formula  symmetry  case  method  DOS near E_F (about ±0.2 eV) [states/eV per atom]
SnPt2Te6  P-3m1  -2.4% uniaxial strain along [0001]  DFT-LDA  0.447